Relaxed structures from a DFT study of an adatom of Ta on free-standing monolayer 2H-WS2

They can include metastable forms and reference structures, such as a clean host or a free molecule. Learned potentials proposed many of the starting structures, and made any amorphous part.

A slab (S72TaW36, charge +2, net moment 3 μB), relaxed in HSE06:
109
Lattice="18.9535 0 0 -9.4768 16.4142 0 0 0 19" pbc="T T F"
S 9.477 1.825 7.146
S 7.898 4.559 7.145
S 11.056 4.559 7.145
S -3.16 7.293 7.149
S 3.161 7.293 7.149
S 6.32 7.294 7.146
S 9.477 7.294 7.145
S 12.635 7.294 7.146
S -4.74 10.03 7.149
S -1.58 10.03 7.147
S 1.581 10.03 7.147
S 4.741 10.03 7.149
S 0.001 12.768 7.147
S -1.58 15.504 7.149
S 1.581 15.504 7.149
S 0.001 1.824 7.193
S 3.164 1.826 7.167
S 6.318 1.826 7.155
S 12.636 1.826 7.155
S 15.79 1.827 7.166
S -1.582 4.551 7.168
S 1.583 4.551 7.168
S 4.741 4.557 7.155
S 14.214 4.558 7.155
S 0.001 7.287 7.154
S 7.9 10.03 7.155
S 11.055 10.03 7.155
S -6.325 12.767 7.169
S -3.165 12.77 7.154
S 3.167 12.77 7.154
S 6.327 12.767 7.169
S 9.477 12.76 7.167
S -7.896 15.501 7.193
S -4.743 15.508 7.169
S 4.744 15.508 7.168
S 7.897 15.501 7.192
W 0 -0.001 8.725
W 3.174 0.021 8.741
W 6.326 0.003 8.716
W 9.477 0.002 8.707
W 12.629 0.003 8.716
W 15.781 0.021 8.74
W 1.606 2.737 8.741
W 4.748 2.741 8.724
W 7.901 2.738 8.708
W 11.053 2.738 8.708
W 14.206 2.741 8.724
W 17.348 2.737 8.741
W 0 5.469 8.723
W 3.166 5.476 8.716
W 6.323 5.472 8.708
W 9.477 5.471 8.704
W 12.632 5.472 8.708
W 15.788 5.476 8.716
W -1.58 8.206 8.708
W 1.581 8.206 8.708
W 4.741 8.205 8.707
W 7.899 8.202 8.708
W 11.056 8.202 8.708
W 14.214 8.205 8.707
W -3.159 10.941 8.708
W 0.001 10.942 8.705
W 3.16 10.941 8.708
W 6.318 10.934 8.716
W 9.477 10.931 8.724
W 12.637 10.934 8.716
W -4.74 13.679 8.724
W -1.578 13.679 8.708
W 1.58 13.679 8.708
W 4.741 13.679 8.723
W 7.91 13.655 8.741
W 11.045 13.654 8.741
S 3.186 1.839 10.299
S 6.335 1.827 10.275
S 9.477 1.825 10.267
S 12.62 1.827 10.275
S 15.768 1.839 10.299
S 0.001 1.864 10.304
S -1.592 4.581 10.283
S 1.592 4.582 10.283
S 4.751 4.571 10.275
S 7.902 4.562 10.267
S 11.052 4.561 10.267
S 14.204 4.571 10.275
S -3.162 7.302 10.269
S 0.001 7.302 10.271
S 3.163 7.303 10.269
S 6.32 7.294 10.267
S 9.477 7.29 10.267
S 12.635 7.294 10.267
S -4.733 10.024 10.269
S -1.578 10.031 10.265
S 1.579 10.031 10.265
S 4.734 10.024 10.269
S 7.893 10.014 10.275
S 11.062 10.014 10.275
S -6.304 12.744 10.283
S 6.306 12.744 10.283
S 9.477 12.735 10.299
S -3.152 12.762 10.271
S 0.001 12.765 10.265
S 3.153 12.763 10.271
S -7.862 15.482 10.304
S -4.712 15.501 10.283
S -1.57 15.501 10.269
S 1.572 15.501 10.269
S 4.713 15.502 10.283
S 7.861 15.481 10.306
Ta 0.001 0 11.855

A slab (S72TaW36, charge +2, net moment 1 μB), relaxed in HSE06:
109
Lattice="18.9535 0 0 -9.4768 16.4142 0 0 0 19" pbc="T T F"
S 3.179 1.835 7.414
S 6.342 1.831 7.405
S 9.505 1.833 7.428
S 1.578 4.568 7.437
S 4.757 4.576 7.406
S 7.924 4.575 7.418
S -0.013 7.282 7.446
S 3.163 7.306 7.415
S 6.34 7.315 7.429
S -1.593 10.023 7.443
S 1.579 10.033 7.431
S 4.751 10.046 7.45
S -3.176 12.761 7.445
S 0.002 12.765 7.431
S -4.731 15.497 7.436
S -1.567 15.5 7.415
S 1.599 15.505 7.449
S 12.671 1.831 7.497
S -0.025 1.865 7.501
S -1.6 4.528 7.512
S 14.226 4.533 7.509
S 11.079 4.565 7.458
S -3.17 7.279 7.474
S 9.493 7.312 7.458
S 12.636 7.295 7.477
S -4.757 10.029 7.474
S 7.921 10.057 7.498
S 11.038 10.053 7.509
S -6.355 12.764 7.512
S 3.181 12.779 7.471
S -7.874 15.46 7.501
S 15.805 1.752 7.617
S 6.36 12.803 7.589
S 9.42 12.811 7.618
S 4.791 15.52 7.588
S 7.901 15.504 7.748
W 3.204 0.042 9
W 6.34 0.009 8.973
W 9.474 0.004 8.985
W 7.912 2.746 8.973
W 11.058 2.742 9.02
W 1.638 2.753 9
W 4.768 2.752 8.968
W 0.006 5.472 9.022
W 3.178 5.485 8.973
W 6.334 5.479 8.973
W 9.485 5.476 9.003
W 12.637 5.473 9.04
W -4.739 8.206 9.035
W -1.581 8.206 9.012
W 1.581 8.204 8.986
W 4.741 8.202 8.986
W 7.904 8.205 9.02
W 11.059 8.207 9.04
W -3.16 10.942 9.012
W -0.006 10.939 8.99
W 3.149 10.935 9.007
W -4.735 13.683 9.021
W -1.581 13.68 8.985
W 1.568 13.674 9.006
W 12.603 0.008 9.054
W 0.134 0.077 9.064
W -1.588 2.746 9.118
W 14.21 2.736 9.105
W -3.162 5.476 9.059
W -6.315 10.937 9.059
W 6.309 10.911 9.055
W 9.474 10.938 9.105
W -7.891 13.666 9.118
W 4.705 13.659 9.102
W 7.856 13.661 9.262
W 6.282 16.387 9.261
S 6.342 1.837 10.528
S 4.762 4.573 10.528
S 7.897 4.559 10.542
S 3.164 7.294 10.54
S -1.577 15.507 10.54
S 9.461 1.825 10.55
S 12.589 1.832 10.621
S 3.227 1.862 10.555
S -1.567 4.614 10.624
S 1.627 4.59 10.554
S 11.042 4.563 10.581
S 14.202 4.587 10.628
S -3.151 7.315 10.595
S 0.014 7.306 10.564
S 6.312 7.28 10.551
S 9.473 7.28 10.581
S 12.637 7.296 10.598
S -4.717 10.027 10.594
S -1.573 10.035 10.563
S 1.566 10.018 10.551
S 4.704 9.987 10.573
S 7.882 9.986 10.621
S 11.075 10.005 10.628
S -6.264 12.749 10.623
S 3.094 12.729 10.599
S -3.142 12.773 10.563
S -0.018 12.761 10.551
S -4.687 15.527 10.553
S 1.524 15.494 10.572
S 15.771 1.869 10.718
S 0.074 1.964 10.67
S 6.208 12.631 10.676
S 9.505 12.724 10.718
S -7.737 15.496 10.669
S 4.566 15.475 10.676
S 7.24 15.124 11.239
Ta 9.146 16.221 11.595

A slab (S72TaW36, charge +1), relaxed in HSE06:
109
Lattice="18.9535 0 0 -9.4768 16.4142 0 0 0 19" pbc="T T F"
S 0 1.989 7.58
S -1.566 15.488 7.637
S 1.567 15.488 7.637
S 3.188 1.783 7.731
S 15.765 1.783 7.73
S 6.324 1.853 7.67
S 9.477 1.855 7.653
S 12.63 1.853 7.67
S -1.598 4.555 7.723
S 1.599 4.555 7.723
S 4.747 4.575 7.718
S 7.904 4.606 7.702
S 11.05 4.606 7.702
S 14.206 4.575 7.718
S -3.172 7.289 7.728
S 0 7.27 7.719
S 3.172 7.289 7.728
S 12.612 7.332 7.75
S -4.761 10.03 7.748
S -1.586 10.003 7.703
S 1.587 10.003 7.703
S 4.761 10.03 7.748
S -3.165 12.742 7.695
S 0 12.734 7.663
S 3.165 12.742 7.695
S -7.749 15.406 7.73
S 7.749 15.406 7.73
S -4.721 15.493 7.732
S 4.721 15.493 7.732
S 6.341 7.332 7.75
S 9.477 7.352 7.764
S 7.947 10.095 7.827
S 11.006 10.094 7.827
S -6.337 12.77 7.809
S 6.337 12.771 7.81
S 9.477 12.863 7.968
W 0.001 0.013 8.893
W 6.379 0.012 9.214
W 9.477 0.005 9.193
W 12.575 0.012 9.214
W 7.907 2.756 9.23
W 11.046 2.756 9.23
W 0 10.925 9.246
W -1.564 13.669 9.22
W 1.564 13.669 9.22
W 1.612 2.707 9.253
W 4.761 2.739 9.264
W 14.193 2.739 9.264
W 17.342 2.707 9.253
W 0 5.446 9.278
W 3.166 5.466 9.285
W 6.328 5.486 9.281
W 9.477 5.494 9.282
W 12.626 5.486 9.28
W 15.788 5.465 9.285
W -4.737 8.203 9.301
W -1.578 8.189 9.275
W 1.578 8.189 9.275
W 4.737 8.203 9.301
W 7.902 8.233 9.342
W 11.052 8.233 9.342
W -6.306 10.937 9.347
W -3.144 10.931 9.274
W 3.144 10.931 9.274
W 6.306 10.937 9.347
W -4.686 13.664 9.299
W 4.686 13.664 9.299
W 9.477 10.996 9.441
W -6.251 16.391 9.352
W 6.251 16.391 9.351
W -7.788 13.739 9.476
W 7.788 13.739 9.476
S 0 1.644 10.716
S 3.198 1.844 10.84
S 6.359 1.826 10.795
S 9.477 1.82 10.772
S 12.595 1.826 10.795
S 15.756 1.844 10.84
S -1.582 4.524 10.827
S 1.582 4.524 10.827
S 4.755 4.556 10.834
S 7.905 4.553 10.823
S 11.049 4.553 10.823
S 14.199 4.556 10.834
S -3.148 7.282 10.847
S 0 7.273 10.834
S 3.149 7.282 10.847
S -1.561 10.019 10.824
S 1.562 10.019 10.824
S -3.092 12.757 10.826
S 0 12.763 10.786
S 3.092 12.757 10.826
S -4.557 15.515 10.817
S -1.536 15.503 10.768
S 1.536 15.503 10.768
S 4.558 15.515 10.817
S 6.309 7.288 10.866
S 9.477 7.288 10.882
S 12.644 7.288 10.866
S -4.694 10.015 10.865
S 4.694 10.015 10.865
S 7.874 10.035 10.938
S 11.08 10.035 10.937
S -6.194 12.712 10.92
S 6.194 12.713 10.92
S 9.477 12.896 11.064
Ta 9.477 15.577 11.151
S -7.203 15.322 11.42
S 7.204 15.321 11.418

A slab (S72TaW36, charge +1, net moment 4 μB), relaxed in HSE06:
109
Lattice="18.9535 0 0 -9.4768 16.4142 0 0 0 19" pbc="T T F"
S 0 1.823 7.082
S 3.163 1.825 7.067
S 6.318 1.824 7.062
S 9.477 1.823 7.058
S 12.636 1.825 7.062
S 15.791 1.826 7.067
S -1.582 4.553 7.071
S 1.582 4.553 7.07
S 4.74 4.559 7.061
S 7.898 4.559 7.056
S 11.056 4.559 7.056
S 14.214 4.559 7.062
S -3.159 7.294 7.06
S 0 7.289 7.064
S 3.159 7.294 7.06
S 6.318 7.294 7.057
S 9.477 7.294 7.056
S 12.635 7.295 7.058
S -4.739 10.031 7.061
S -1.58 10.031 7.061
S 1.58 10.03 7.061
S 4.739 10.031 7.06
S 7.898 10.029 7.061
S 11.055 10.029 7.062
S -6.324 12.767 7.071
S -3.164 12.77 7.065
S 0 12.767 7.061
S 3.164 12.77 7.065
S 6.324 12.767 7.071
S 9.477 12.762 7.067
S -7.897 15.502 7.082
S -4.742 15.507 7.071
S -1.58 15.503 7.061
S 1.581 15.503 7.061
S 4.742 15.507 7.072
S 7.897 15.502 7.082
W 0 -0.001 8.622
W 3.166 0.017 8.634
W 6.322 0.002 8.623
W 9.477 0.001 8.619
W 12.632 0.003 8.623
W 15.788 0.017 8.635
W 1.598 2.732 8.634
W 4.745 2.739 8.625
W 7.9 2.737 8.617
W 11.054 2.737 8.618
W 14.208 2.74 8.626
W 17.356 2.733 8.634
W 0 5.467 8.627
W 3.163 5.473 8.622
W 6.321 5.472 8.617
W 9.477 5.471 8.615
W 12.633 5.472 8.617
W 15.79 5.473 8.623
W -1.58 8.206 8.62
W 1.58 8.206 8.619
W 4.739 8.206 8.618
W 7.898 8.203 8.617
W 11.055 8.204 8.617
W 14.214 8.206 8.618
W -3.16 10.942 8.62
W 0 10.943 8.619
W 3.16 10.942 8.62
W 6.318 10.937 8.623
W 9.476 10.934 8.625
W 12.635 10.937 8.623
W -4.742 13.68 8.629
W -1.58 13.679 8.62
W 1.58 13.679 8.62
W 4.742 13.68 8.628
W 7.909 13.663 8.634
W 11.044 13.663 8.634
S 0 1.838 10.202
S 3.178 1.835 10.198
S 6.327 1.827 10.181
S 9.477 1.825 10.177
S 12.627 1.827 10.181
S 15.776 1.835 10.198
S -1.587 4.569 10.185
S 1.587 4.568 10.185
S 4.746 4.566 10.18
S 7.9 4.561 10.175
S 11.053 4.561 10.176
S 14.207 4.566 10.181
S -3.161 7.298 10.179
S 0 7.297 10.179
S 3.161 7.298 10.178
S 6.319 7.294 10.176
S 9.476 7.292 10.175
S 12.634 7.294 10.176
S -4.737 10.027 10.179
S -1.579 10.031 10.177
S 1.579 10.031 10.177
S 4.737 10.027 10.179
S 7.895 10.02 10.181
S 11.057 10.02 10.181
S 9.477 12.744 10.197
S -6.314 12.754 10.186
S -3.157 12.765 10.18
S 0 12.766 10.178
S 3.157 12.765 10.18
S 6.314 12.754 10.185
S -7.884 15.494 10.202
S -4.726 15.504 10.186
S -1.575 15.502 10.179
S 1.576 15.502 10.179
S 4.727 15.504 10.186
S 7.885 15.494 10.202
Ta 0.003 -0.001 11.944

A slab (S72TaW36, charge +1, net moment 2 μB), relaxed in HSE06:
109
Lattice="18.9535 0 0 -9.4768 16.4142 0 0 0 19" pbc="T T F"
S 9.449 1.832 7.419
S 12.615 1.829 7.391
S 15.782 1.831 7.394
S -1.575 4.573 7.418
S 11.032 4.574 7.408
S 14.2 4.575 7.391
S -3.16 7.308 7.402
S 0.016 7.286 7.431
S 12.615 7.315 7.419
S -4.748 10.046 7.439
S -1.577 10.034 7.42
S 1.594 10.023 7.431
S -0.001 12.763 7.42
S 3.175 12.758 7.431
S -1.597 15.503 7.439
S 1.568 15.497 7.402
S 4.729 15.491 7.418
S 6.282 1.831 7.489
S 0.031 1.867 7.473
S 1.603 4.532 7.493
S 4.728 4.53 7.5
S 7.876 4.564 7.451
S 3.172 7.28 7.464
S 6.319 7.294 7.469
S 9.462 7.311 7.451
S 4.758 10.027 7.464
S 7.918 10.054 7.5
S 11.033 10.058 7.489
S -3.181 12.779 7.464
S 6.354 12.76 7.493
S 7.875 15.453 7.473
S 3.15 1.741 7.612
S -6.359 12.806 7.587
S 9.544 12.815 7.612
S -4.793 15.518 7.587
S -7.894 15.5 7.741
W 14.193 2.748 8.949
W 6.355 0.006 9.043
W 9.482 0.002 8.973
W 12.617 0.006 8.956
W 15.752 0.033 8.976
W 18.822 0.076 9.038
W 7.897 2.741 9.01
W 11.045 2.743 8.96
W 17.325 2.756 8.976
W -0.003 5.474 9.004
W 3.163 5.476 9.046
W 6.317 5.472 9.031
W 9.471 5.475 8.994
W 12.624 5.477 8.96
W 15.78 5.485 8.956
W -1.578 8.205 8.972
W 1.582 8.206 9
W 4.74 8.206 9.024
W 7.897 8.207 9.031
W 11.051 8.205 9.011
W 14.216 8.201 8.974
W -3.146 10.934 8.997
W 0.008 10.938 8.98
W 3.161 10.941 9
W 6.315 10.937 9.046
W 12.649 10.908 9.044
W -1.566 13.672 8.997
W 1.582 13.678 8.972
W 4.734 13.68 9.004
W 4.741 2.733 9.096
W 1.585 2.751 9.099
W 9.48 10.942 9.096
W -4.701 13.657 9.098
W 7.887 13.666 9.099
W -7.855 13.665 9.263
W -6.285 16.384 9.263
S 9.496 1.823 10.538
S 12.621 1.834 10.511
S 15.739 1.856 10.532
S -1.622 4.585 10.533
S 11.062 4.556 10.529
S 14.199 4.567 10.511
S -3.16 7.291 10.526
S -0.012 7.304 10.549
S 12.646 7.278 10.538
S -1.563 10.016 10.54
S 0.021 12.76 10.54
S 3.145 12.773 10.549
S 1.583 15.506 10.526
S 4.695 15.526 10.533
S 6.364 1.83 10.61
S -0.068 1.938 10.617
S 1.565 4.611 10.608
S 4.749 4.586 10.616
S 7.913 4.562 10.571
S 3.151 7.314 10.583
S 6.317 7.296 10.588
S 9.483 7.28 10.571
S -4.7 9.985 10.561
S 1.575 10.034 10.552
S 4.718 10.028 10.583
S 7.88 10.008 10.616
S 11.073 9.988 10.611
S -3.09 12.727 10.591
S 6.266 12.753 10.608
S -1.521 15.493 10.561
S 7.764 15.504 10.617
S 3.171 1.868 10.708
S -6.207 12.623 10.666
S 9.444 12.734 10.708
S -4.558 15.478 10.666
S -7.196 15.098 11.294
Ta -9.111 16.201 11.609

A slab (S72TaW36, net moment 5 μB), relaxed in HSE06:
109
Lattice="18.9535 0 0 -9.4768 16.4142 0 0 0 19" pbc="T T F"
S 0.001 1.805 7.229
S 3.158 1.823 7.189
S 6.316 1.824 7.174
S 9.478 1.824 7.167
S 12.64 1.824 7.174
S 15.797 1.823 7.189
S -1.579 4.551 7.183
S 1.58 4.551 7.183
S 4.738 4.556 7.174
S 7.897 4.559 7.167
S 11.057 4.559 7.167
S 14.217 4.557 7.174
S -3.158 7.294 7.17
S 0 7.289 7.174
S 3.159 7.293 7.17
S 6.318 7.295 7.167
S 9.477 7.296 7.167
S 12.636 7.296 7.167
S -4.74 10.032 7.17
S -1.58 10.031 7.168
S 1.58 10.03 7.168
S 4.74 10.032 7.17
S 7.899 10.033 7.173
S 11.054 10.034 7.174
S -6.324 12.771 7.183
S -3.164 12.77 7.174
S 0 12.767 7.168
S 3.165 12.77 7.174
S 6.325 12.77 7.183
S 9.477 12.768 7.189
S -7.913 15.511 7.229
S -4.745 15.506 7.183
S -1.58 15.503 7.17
S 1.582 15.503 7.17
S 4.746 15.506 7.183
S 7.913 15.511 7.229
W 6.323 0.001 8.733
W 9.478 0 8.726
W 12.632 0.001 8.733
W 4.744 2.738 8.739
W 7.9 2.737 8.727
W 11.055 2.737 8.727
W 14.211 2.739 8.739
W -3.161 5.475 8.733
W 0 5.47 8.739
W 3.162 5.474 8.733
W 6.32 5.472 8.727
W 9.477 5.471 8.724
W 12.635 5.473 8.727
W -4.738 8.207 8.726
W -1.58 8.208 8.728
W 1.58 8.207 8.728
W 4.739 8.207 8.726
W 7.897 8.205 8.727
W 11.056 8.205 8.727
W -6.316 10.939 8.733
W -3.158 10.942 8.728
W 0 10.943 8.726
W 3.159 10.942 8.728
W 6.316 10.938 8.733
W 9.477 10.937 8.739
W -4.739 13.679 8.739
W -1.578 13.679 8.728
W 1.579 13.679 8.728
W 4.74 13.679 8.739
W 0 0 8.798
W 3.171 0.011 8.754
W 15.784 0.01 8.753
W 1.595 2.74 8.753
W 17.36 2.741 8.754
W 7.901 13.663 8.753
W 11.053 13.663 8.754
S 3.177 1.833 10.315
S 6.328 1.826 10.291
S 9.478 1.824 10.285
S 12.627 1.826 10.291
S 15.778 1.833 10.315
S -1.587 4.577 10.301
S 1.588 4.576 10.301
S 4.745 4.566 10.291
S 7.9 4.561 10.283
S 11.055 4.561 10.283
S 14.209 4.566 10.291
S -3.16 7.3 10.287
S 0 7.3 10.288
S 3.16 7.3 10.287
S 6.318 7.295 10.285
S 9.477 7.293 10.283
S 12.635 7.295 10.285
S -4.735 10.027 10.287
S -1.578 10.032 10.285
S 1.578 10.031 10.285
S 4.735 10.027 10.287
S 7.895 10.022 10.291
S 11.059 10.022 10.291
S 9.477 12.747 10.315
S -6.307 12.751 10.301
S -3.154 12.764 10.288
S 0 12.765 10.285
S 3.155 12.764 10.288
S 6.307 12.751 10.301
S -4.719 15.501 10.301
S -1.574 15.501 10.287
S 1.575 15.501 10.287
S 4.72 15.501 10.301
S 0.001 1.901 10.389
S -7.829 15.463 10.39
S 7.832 15.464 10.386
Ta 0.003 0.001 11.833

A slab (S72TaW36, net moment 3 μB), relaxed in HSE06:
109
Lattice="18.9535 0 0 -9.4768 16.4142 0 0 0 19" pbc="T T F"
S 0.001 1.796 7.249
S 3.155 1.817 7.204
S 6.309 1.823 7.179
S 9.474 1.821 7.166
S 12.639 1.822 7.172
S 15.797 1.817 7.191
S -1.577 4.548 7.182
S 1.58 4.54 7.193
S 4.734 4.551 7.178
S 7.893 4.555 7.164
S 11.054 4.555 7.16
S 14.215 4.552 7.166
S -3.157 7.292 7.159
S 0.002 7.284 7.171
S 3.159 7.29 7.169
S 6.315 7.291 7.164
S 9.473 7.291 7.158
S 12.635 7.291 7.155
S -4.739 10.032 7.157
S -1.579 10.031 7.16
S 1.582 10.03 7.164
S 4.74 10.032 7.166
S 7.896 10.029 7.167
S 11.052 10.029 7.162
S -6.328 12.773 7.178
S -3.168 12.773 7.17
S 0 12.768 7.165
S 3.168 12.77 7.172
S 6.334 12.775 7.186
S 9.474 12.757 7.176
S -4.758 15.512 7.196
S -1.585 15.503 7.17
S 1.583 15.502 7.169
S 4.753 15.507 7.189
S 7.934 15.525 7.248
S -7.927 15.522 7.251
W 6.321 0 8.737
W 9.477 -0.001 8.725
W 12.632 0 8.733
W 4.741 2.738 8.749
W 7.898 2.735 8.727
W 11.053 2.735 8.723
W 14.209 2.738 8.737
W -0.001 5.469 8.742
W 3.162 5.476 8.736
W 6.319 5.47 8.726
W 9.475 5.469 8.718
W 12.632 5.47 8.717
W 15.788 5.476 8.725
W -1.58 8.207 8.719
W 1.58 8.207 8.725
W 4.739 8.207 8.724
W 7.897 8.201 8.72
W 11.056 8.2 8.715
W 14.214 8.206 8.713
W -3.16 10.941 8.719
W 0 10.942 8.72
W 3.16 10.942 8.725
W 6.317 10.937 8.729
W 9.476 10.929 8.731
W 12.636 10.934 8.721
W 11.035 13.645 8.743
W -4.744 13.678 8.741
W -1.58 13.677 8.725
W 1.58 13.677 8.725
W 4.742 13.68 8.74
W 7.927 13.658 8.747
W 0.008 0.018 8.843
W 3.165 0.019 8.781
W 15.786 0.017 8.764
W 1.599 2.733 8.771
W 17.35 2.741 8.76
S 3.18 1.84 10.339
S 6.33 1.825 10.296
S 9.478 1.823 10.283
S 12.624 1.827 10.289
S 15.77 1.836 10.322
S -1.597 4.587 10.299
S 1.589 4.584 10.307
S 4.747 4.57 10.296
S 7.901 4.561 10.282
S 11.054 4.561 10.277
S 14.205 4.57 10.285
S -3.164 7.303 10.277
S -0.003 7.304 10.285
S 3.161 7.304 10.287
S 6.319 7.295 10.282
S 9.478 7.29 10.275
S 12.635 7.294 10.273
S -4.737 10.024 10.276
S -1.58 10.031 10.276
S 1.578 10.032 10.28
S 4.736 10.028 10.285
S 7.895 10.016 10.285
S 11.06 10.014 10.28
S -6.313 12.741 10.292
S 9.478 12.729 10.319
S -3.156 12.759 10.284
S 0 12.763 10.281
S 3.156 12.762 10.286
S 6.319 12.753 10.293
S -4.713 15.495 10.308
S -1.573 15.497 10.287
S 1.574 15.499 10.286
S 4.718 15.499 10.302
S -0.026 1.953 10.422
S -7.803 15.429 10.433
S 7.855 15.49 10.381
Ta 0.067 0.071 11.845

A slab (S72TaW36, charge -1), relaxed in r2SCAN+rVV10:
109
Lattice="19.0199 0 0 -9.5099 16.4717 0 0 0 19" pbc="T T F"
S 0.004 2.07 7.567
S 6.348 1.856 7.727
S 9.509 1.862 7.711
S 12.67 1.857 7.725
S 0 12.77 7.716
S -1.57 15.536 7.692
S 1.568 15.536 7.691
S 3.206 1.78 7.775
S 15.813 1.781 7.772
S -1.613 4.592 7.757
S 1.614 4.591 7.76
S 4.769 4.595 7.773
S 7.933 4.627 7.766
S 11.086 4.627 7.766
S 14.25 4.596 7.77
S -3.186 7.32 7.781
S 0.001 7.303 7.765
S 3.186 7.319 7.783
S 6.368 7.366 7.82
S 9.51 7.389 7.842
S 12.651 7.367 7.819
S -1.591 10.034 7.759
S 1.591 10.034 7.76
S -4.774 10.06 7.82
S 4.775 10.059 7.82
S -3.169 12.776 7.758
S 3.168 12.776 7.757
S -7.776 15.444 7.831
S 7.761 15.444 7.818
S -4.727 15.531 7.795
S 4.723 15.532 7.793
S 7.977 10.147 7.918
S 11.044 10.148 7.919
S -6.333 12.792 7.874
S 6.334 12.792 7.873
S 9.51 12.965 8.113
W -0.015 0.104 8.878
W 6.408 0.006 9.274
W 9.509 0.002 9.251
W 12.609 0.007 9.273
W 1.603 2.722 9.272
W 4.775 2.749 9.318
W 17.419 2.722 9.268
W 7.934 2.765 9.292
W 11.085 2.765 9.291
W 14.244 2.75 9.315
W 0 5.471 9.318
W 3.18 5.49 9.338
W 6.349 5.506 9.347
W 12.67 5.506 9.345
W 15.84 5.49 9.336
W -1.582 8.215 9.333
W 1.582 8.214 9.334
W -3.144 10.959 9.342
W 0 10.957 9.307
W 3.145 10.96 9.342
W -1.56 13.708 9.281
W 1.56 13.708 9.28
W 9.51 5.517 9.353
W -4.746 8.227 9.371
W 4.746 8.227 9.372
W 7.928 8.268 9.423
W 11.092 8.269 9.423
W -6.304 10.971 9.436
W 6.306 10.97 9.434
W -4.684 13.689 9.377
W 4.684 13.691 9.375
W -6.252 16.446 9.417
W 6.25 16.444 9.415
W 9.509 11.058 9.535
W -7.704 13.747 9.624
W 7.708 13.758 9.618
S -0.002 1.614 10.733
S 9.51 1.825 10.835
S -1.537 15.553 10.83
S 1.536 15.553 10.83
S 6.374 1.831 10.854
S 12.646 1.832 10.853
S 3.193 1.853 10.894
S 15.826 1.854 10.89
S -1.582 4.527 10.865
S 1.581 4.528 10.867
S 4.765 4.568 10.895
S 7.93 4.567 10.892
S 11.09 4.567 10.891
S 14.255 4.568 10.892
S -3.15 7.298 10.913
S 0 7.288 10.892
S 3.15 7.299 10.915
S 6.327 7.311 10.942
S 12.694 7.31 10.941
S -4.689 10.031 10.946
S -1.558 10.043 10.892
S 1.559 10.044 10.892
S 4.69 10.033 10.946
S -3.076 12.792 10.899
S 0 12.799 10.853
S 3.078 12.792 10.898
S -4.56 15.568 10.888
S 4.558 15.568 10.886
S 9.51 7.315 10.962
S 7.898 10.078 11.027
S 11.121 10.077 11.027
S 6.142 12.721 11.045
S -6.137 12.717 11.052
Ta 9.509 15.55 11.061
S 9.511 12.969 11.154
S -7.226 15.364 11.43
S 7.221 15.367 11.433

A slab (S72TaW36, charge -1, net moment 6 μB), relaxed in r2SCAN+rVV10:
109
Lattice="19.0199 0 0 -9.5099 16.4717 0 0 0 19" pbc="T T F"
S 3.167 1.828 7.202
S 6.335 1.829 7.185
S 9.51 1.829 7.178
S 12.685 1.829 7.185
S 15.853 1.828 7.203
S -1.583 4.565 7.196
S 1.583 4.566 7.195
S 4.752 4.571 7.185
S 7.924 4.574 7.177
S 11.097 4.574 7.178
S 14.268 4.571 7.185
S -3.168 7.318 7.18
S 0 7.314 7.184
S 3.169 7.319 7.18
S 6.339 7.321 7.178
S 9.51 7.322 7.177
S 12.681 7.321 7.178
S -4.755 10.068 7.18
S -1.585 10.065 7.178
S 1.585 10.065 7.178
S 4.756 10.068 7.18
S 7.927 10.071 7.185
S 11.094 10.071 7.185
S -6.347 12.817 7.196
S -3.175 12.814 7.184
S 0 12.811 7.178
S 3.175 12.814 7.184
S 6.347 12.818 7.196
S 9.51 12.814 7.203
S -4.764 15.559 7.196
S -1.587 15.556 7.18
S 1.587 15.556 7.18
S 4.764 15.559 7.196
S 0 1.807 7.251
S -7.944 15.567 7.251
S 7.945 15.567 7.251
W 9.51 -0.001 8.741
W 7.926 2.744 8.741
W 11.094 2.744 8.741
W -3.171 5.494 8.748
W 3.171 5.494 8.748
W 6.341 5.491 8.741
W 9.51 5.49 8.738
W 12.68 5.491 8.741
W -4.754 8.236 8.741
W -1.584 8.237 8.742
W 1.584 8.237 8.742
W 4.754 8.236 8.74
W 7.924 8.234 8.741
W 11.096 8.234 8.741
W -6.337 10.978 8.748
W -3.168 10.98 8.742
W 0 10.981 8.74
W 3.169 10.98 8.742
W 6.337 10.978 8.748
W -1.584 13.724 8.742
W 1.584 13.724 8.742
W -3.166 16.47 8.748
W 3.166 16.47 8.749
W 0 0 8.818
W 3.184 0.009 8.775
W 15.836 0.009 8.775
W 4.758 2.747 8.754
W 14.262 2.747 8.754
W 1.6 2.752 8.774
W 17.42 2.752 8.775
W 0 5.492 8.757
W 9.51 10.977 8.754
W -4.753 13.725 8.757
W 4.754 13.725 8.757
W 7.927 13.709 8.775
W 11.094 13.709 8.775
S 3.186 1.839 10.338
S 6.349 1.832 10.31
S 9.51 1.829 10.303
S 12.671 1.831 10.31
S 15.834 1.839 10.338
S -1.592 4.595 10.325
S 1.593 4.596 10.324
S 4.761 4.581 10.31
S 7.927 4.576 10.301
S 11.093 4.576 10.301
S 14.259 4.581 10.31
S -3.17 7.326 10.307
S 0 7.327 10.309
S 3.171 7.326 10.306
S 6.34 7.32 10.303
S 9.51 7.318 10.301
S 12.68 7.32 10.303
S -4.75 10.062 10.307
S -1.583 10.066 10.304
S 1.584 10.066 10.304
S 4.75 10.062 10.306
S 7.923 10.057 10.31
S 11.098 10.057 10.31
S -6.325 12.794 10.325
S -3.163 12.807 10.309
S 0 12.809 10.304
S 3.164 12.807 10.309
S 6.326 12.794 10.325
S 9.51 12.792 10.338
S -4.733 15.552 10.325
S -1.579 15.553 10.307
S 1.579 15.553 10.307
S 4.734 15.552 10.325
S 0 1.928 10.444
S -7.84 15.507 10.444
S 7.841 15.507 10.444
Ta 0 0 11.823
